{"formula": "Mg6SnSSe6", "sg": "No. 160", "xc": "TM", "electron band mass [mₑ]": 0.30}
{"formula": "Sn3S4Te2", "sg": "No. 156", "case": "+2% (0001) biaxial strain, out-of-plane dimension fixed", "xc": "DFT (LDA)", "electronic DOS in a window of about ±0.2 eV centered on the Fermi energy [states/eV per atom]": 0.246}
{"formula": "CaZrN2", "sg": "Imma", "xc": "DFT (r2SCAN)", "formation energy per atom [eV per atom]": -1.6}
{"formula": "Re5Ag3", "sg": "No. 35", "xc": "PET-MAD-S 1.6 (machine-learned potential)", "volume [Å³/atom]": 16}
{"formula": "Sr2FeZnO6", "sg": "No. 225", "case": "pressurized to 9 GPa", "xc": "r2SCAN+SOC", "electronic DOS in a window of about ±0.2 eV centered on the Fermi energy [states/eV per atom]": 0.421, "largest local magnetic moment (spin contribution) [μB]": 2.454, "largest absolute orbital contribution to an atom's magnetic moment [μB]": 0.003}
{"formula": "Co2Cu3Fe3", "sg": "Pm", "xc": "DFT (r2SCAN)", "magnetization M [Bohr magnetons per atom]": 1.5}
{"formula": "Ag4IrNiAl6", "sg": "P4mm", "xc": "r2SCAN+rVV10", "electronic DOS in a window of about ±0.4 eV centered on the Fermi energy [states/eV per atom]": 0.296}
{"formula": "Sc3IrRhPb", "sg": "I4/mmm", "xc": "GAM", "electronic DOS in a window of about ±0.4 eV centered on the Fermi energy [states/eV per atom]": 0.647}
{"formula": "Ti4WMn5", "sg": "P4/mmm", "xc": "DFT (r2SCAN)", "remark": "doubtful", "bulk elastic modulus [GPa]": 155}
{"formula": "ZrMnZn3Hg", "sg": "No. 160", "case": "+0.8% axial strain in the [0001] direction", "xc": "DFT (PBEsol)", "average transverse strain [%]": -0.195}
{"formula": "TiPdAu", "sg": "No. 107", "xc": "DFT (PBEsol)", "formation energy per atom [eV per atom]": -0.6}
{"formula": "Pt5Cu", "sg": "No. 189", "xc": "MACE-MPA-0 (machine-learned potential)", "modulus of rigidity (Hill average) [GPa]": 47.36, "Hill Young's modulus EH [GPa]": 132.1, "second-order elastic constant C11 [GPa]": 304.9, "second-order elastic constant C12 [GPa]": 191.7, "second-order elastic constant C13 [GPa]": 146.6, "second-order elastic constant C33 [GPa]": 305.7}
{"formula": "LiMgLa2Ir2Si4", "sg": "No. 21", "xc": "TM", "electronic DOS in a window of about ±0.2 eV centered on the Fermi energy [states/eV per atom]": 0.605}
{"formula": "La2NiAl4Ge2", "sg": "No. 139", "xc": "DFT (r2SCAN)", "unit-cell parameter a [Å]": 4.259, "c [Å]": 19.97, "D_calc [g/cm^3]": 5.409, "mean nearest-neighbour (NN) spacing [Å]": 2.682, "shortest bond length from La to its first coordination sphere [Å]": 3.071, "distance from La to its farthest first-shell neighbor [Å]": 3.243}
{"formula": "chalcopyrite magnesium germanium diphosphide", "case": "pressurized to 3 GPa", "xc": "hybrid DFT (HSE06)", "unit-cell parameter a [Å]": 5.696, "c [Å]": 10.42, "D_calc [g/cm^3]": 3.122, "mean nearest-neighbour (NN) spacing [Å]": 2.352, "shortest bond length from P to its first coordination sphere [Å]": 2.303, "distance from P to its farthest first-shell neighbor [Å]": 2.502, "expt.": "MgGeP2 (sphalerite, F-43m) at ambient pressure: density = 2.92 g/cm³ (298 K, X-ray)"}
{"formula": "Mn2Ir", "sg": "No. 227", "xc": "DFT (r2SCAN)", "remark": "doubtful", "formation energy per atom [eV per atom]": 0.1}